Task: estimate the r²SCAN result for the Ba-Au-Ga compound Ba₂Au₁₂Ga₇ (P3̄, #147).
Answer: Fermi-level DOS including spin-orbit effects 0.42 per eV per atom

Q: What does r²SCAN give for the Ti-Ni-Pt compound TiNi₄Pt₃ (I4/mmm, #139)?
A: The ρλ product along the least favorable axis is 22.6 ×10⁻¹⁶ Ω m² and the degree of spin polarization of the current is 18 %.

Task: estimate the r²SCAN result for the La-Ag-Ga compound LaAgGa₅ (P4/mmm, #123).
Answer: Re(ε) at 633 nm -17 and Im(ε) at 633 nm 27

Task: estimate the r2SCAN+U result for Sr4Mn3Ge3O15 (P63/m).
Answer: imaginary dielectric function ε2 (interband only) at 0.5 eV 4.8, imaginary dielectric function ε2 (interband only) at 0.75 eV 0.04, imaginary dielectric function ε2 (interband only) at 1 eV 0.00, imaginary dielectric function ε2 (interband only) at 1.25 eV 0.12, imaginary dielectric function ε2 (interband only) at 1.5 eV 0.46 and imaginary dielectric function ε2 (interband only) at 2 eV 0.71

Q: What does r²SCAN give for LaNiCuGaSn (P4/nmm, #129)?
A: The average QTAIM charge of La is 1.52 e, the average QTAIM charge of Ni is -0.67 e, the average QTAIM charge of Cu is -0.34 e, the average QTAIM charge of Ga is -0.09 e and the average QTAIM charge of Sn is -0.42 e.

Task: estimate the r2SCAN+rVV10 result for As2Se2S (C2/m).
Answer: mean energy of the filled sulfur 3p states measured from the valence band edge -3.19 eV

Task: estimate the r²SCAN result for La₂ScCu₃Ge₄ (lanthanum scandium copper germanide) (P4̄m2, #115).
Answer: La 5d PDOS at EF (states/eV/La atom) 0.12, La 4f PDOS at EF (states/eV/La atom) 0.027, Sc 3d PDOS at EF (states/eV/Sc atom) 0.19, Cu 3d PDOS at EF (states/eV/Cu atom) 0.071, Ge 4s PDOS at EF (states/eV/Ge atom) 0.021 and Ge 4p PDOS at EF (states/eV/Ge atom) 0.14

Q: What does r2SCAN+U give for Mg2CoWO6 (P21/c)?
A: The elastic constant C44 is 77.6 GPa, the elastic constant C55 is 86.0 GPa, the elastic constant C66 is 69.2 GPa, the elastic constant C15 is 0.7 GPa, the elastic constant C25 is -4.5 GPa and the elastic constant C35 is 4.2 GPa.

Q: What does r²SCAN give for the Sr-Ni-Zn-Ga compound Sr₂NiZn₆Ga (R3̄m, #166)?
A: The ρλ product along the least favorable axis is 25.2 ×10⁻¹⁶ Ω m².

Q: What does r2SCAN+rVV10 give for Y₂SbTe (R3m, #160)?
A: The unscreened plasma energy of the conduction electrons is 2.92 eV, the minimum unscreened ħω_p over polarizations is 1.67 eV, the lowest-energy plasmon is 15.26 eV, the interband threshold energy Eib is 0.71 eV, the solar absorptance at zero transmittance is 64 % and the luminous transmittance T_lum for a 10 nm thin film is 50 %.

Q: What does r²SCAN give for Gd₃AlVS₇ (gadolinium aluminum vanadium sulfide) (P6₃, #173)?
A: The largest magnetic moment from the spin density integrated over an atomic sphere is 6.98 μB, the average spin splitting in the highest 1 eV of occupied states is 0.005 eV, the mean spin splitting ⟨ΔEs⟩ of the empty bands (lowest 1 eV) is 0.006 eV and the energy change from the most favourable altermagnetic order to the most favourable competing order is 0.0 meV per magnetic atom.

Q: What does r²SCAN give for the Sr-Pd-Zn-Sn compound SrPdZn₂Sn (Imm2, #44)?
A: The average Bader volume of Sr is 19.7 Å³, the average Bader volume of Pd is 24.1 Å³, the average Bader volume of Zn is 19.0 Å³ and the average Bader volume of Sn is 28.1 Å³.

Q: What does r²SCAN give for the Mg-Ir-Sn compound MgIrSn₄ (I4/mcm, #140)?
A: The elastic constant C11 is 142 GPa, the elastic constant C12 is 36.2 GPa, the elastic constant C13 is 48.9 GPa, the elastic constant C33 is 109 GPa, the elastic constant C44 is 3.0 GPa and the elastic constant C66 is 48.1 GPa.

Task: estimate the r²SCAN result for LuPd₂Ge (lutetium palladium germanide) (Pnma, #62).
Answer: unscreened plasma energy of the conduction electrons 2.56 eV, minimum unscreened ħω_p over polarizations 2.21 eV, lowest-energy plasmon 13.96 eV, solar absorptance at zero transmittance 46 %, luminous transmittance T_lum for a 10 nm thin film 23 % and spectral width of the hyperbolic regime 0.00 eV

Task: estimate the r²SCAN result for the Th-Pt-Al compound ThPtAl (P6̄2m, #189).
Answer: formation energy per atom -1.2 eV per atom

Q: What does r²SCAN give for the Ti-Zn-Al compound Ti₄ZnAl₁₁ (P4mm, #99)?
A: The compression modulus is 115 GPa.

Task: estimate the r2SCAN+rVV10 result for BaAg₂Cl₈ (barium silver chloride) (I422, #97).
Answer: me* 0.98 m₀

Task: estimate the r²SCAN result for Ba₃Ir₂NbO₉ (barium iridium niobium oxide) (P6₃/mmc, #194).
Answer: in-plane (ab) electron effective mass 6.9 m₀ and electron effective mass along c 2.7 m₀

Task: estimate the r2SCAN+rVV10 result for C₁₉H₁₄N₂O₂ (P1̄, #2).
Answer: formation energy per atom -0.1 eV per atom

Task: estimate the r²SCAN result for Na2CdZrS4 (P2/m).
Answer: E_hull 44 meV/atom, atomization energy per atom 4.04 eV per atom and calculated density 3.73 g cm⁻³

Task: estimate the r2SCAN+rVV10 result for C₆H₁₃Cl₃CoN₂ (P2₁, #4).
Answer: effective hole mass 8° away from the [101̄] direction 25 m₀ and hole mass along the b-axis 37 m₀

Q: What does r2SCAN+rVV10 shifted to the HSE06 gap give for C₁₂H₁₄Cl₂I₄N₂Pb (P2₁/c, #14)?
A: The refractive index along the b axis at 589 nm is 1.99, the principal refractive index at 589 nm (36° from a) is 2.13 and the n at 589 nm along the indicatrix axis 46° from the crystallographic c axis is 2.19.

Task: estimate the r²SCAN result for U₂IrC₂ (uranium iridium carbide) (I4/mmm, #139).
Answer: ρλ product along the least favorable axis 32.6 ×10⁻¹⁶ Ω m² and degree of spin polarization of the current -32 %

Q: What does r²SCAN give for the Hf-Ti-Nb compound HfTi₆Nb (Amm2, #38)?
A: The formation energy per atom is 0.1 eV per atom.

Q: What does r²SCAN give for the Y-Pd-Ga compound YPdGa₆ (P4/mmm, #123)?
A: The Y 4d PDOS at EF (states/eV/Y atom) is 0.38, the Pd 4d PDOS at EF (states/eV/Pd atom) is 0.11, the Ga 4s PDOS at EF (states/eV/Ga atom) is 0.071 and the Ga 4p PDOS at EF (states/eV/Ga atom) is 0.19.

Q: What does r²SCAN give for the Pd-Ag-Sn compound Pd₁₂AgSn₃ (P4/mmm, #123)?
A: The unscreened plasma energy of the conduction electrons is 2.99 eV, the minimum unscreened ħω_p over polarizations is 2.65 eV, the negative of the ratio of the real to the imaginary part of the permittivity at 633 nm is 0.39, the solar absorptance at zero transmittance is 35 %, the luminous transmittance T_lum for a 10 nm thin film is 20 % and the spectral width of the hyperbolic regime is 0.00 eV.

Q: What does HSE give for Hg₂ZnS₃ (mercury zinc sulfide) (P3m1, #156)?
A: The computed energy band gap is 1.0 eV.

Q: What does r²SCAN give for Ca₃Ga₂Si₂ (calcium gallium silicide) (C2/m, #12)?
A: The absorption cross section per particle volume (C_abs/V) for a small sphere immersed in water, 400 to 700 nm is 14 μm²/μm³ and the absorption cross section per particle volume (C_abs/V) for a small sphere immersed in water, 700 to 1350 nm is 6.5 μm²/μm³.

Task: estimate the r²SCAN result for the La-Rh-Pd-Ga compound La₂Rh₃PdGa₄ (P4̄m2, #115) (remark: metallic, and in good metals electrons carry most of the heat).
Answer: ratio of bulk modulus to shear modulus 4.47, longitudinal sound velocity 4.32 km s⁻¹, shear sound velocity 1.79 km s⁻¹, Debye-averaged speed of sound 2.03 km s⁻¹, characteristic Debye temperature Θ 226 K and minimal lattice thermal conductivity (k_min) 0.62 W/m·K

Q: What does r²SCAN give for the La-Y-Ag compound LaY₄Ag₅ (P4/mmm, #123)?
A: The average QTAIM charge of La is 1.24 e, the average QTAIM charge of Y is 1.60 e and the average QTAIM charge of Ag is -1.53 e.

Q: What does r²SCAN give for Ag₂Pd(SO₄)₂ (P1̄, #2)?
A: The hole effective mass mh* at 4° from [001] is 2.3 m₀, the effective hole mass 6° away from the [11̄0] direction is 6.1 m₀ and the effective hole mass 17° away from the [110] direction is 12 m₀.

Q: What does r²SCAN give for the Nb-V-W compound Nb₆VW₂ (C2/m, #12)?
A: The elastic constant C46 is -1.3 GPa.